* Si, O_i–S_Si pair, charge +1, spin 1/2, about C1 symmetry, nucleus: Si with 4 Si at 2.35 to 2.36 Å, 3.64 Å from the atom with the most spin: PBEsol on HSE06 geometries (remark: the isotropic part lacks core polarization) ²⁹Si isotropic hyperfine coupling constant -23.4 MHz, A_dip(²⁹Si) (A∥ = A_iso + 2A_dip) -2.16 MHz